r2SCAN ΔSCF on HSE06 geometries run on SiO2 on Si(001), added Sb atom (bonded to 3 Si at 2.57 to 2.63 Å; 0.3 Å into the Si from the interface) at a Si dangling bond (backed by three Si, a model of the Pb1 centre) with Sb in place of the Si (charge 0; 0.3 Å into the Si from the interface) in a stack (remark: atoms' shifts narrowly missed their lab check; one small model of the interface) finished: difference of the Sb 3d binding energy from that of gaseous SbH3 (the solid's counted from the valence band maximum of Si, and the gas's from the vacuum level) = -7.87 eV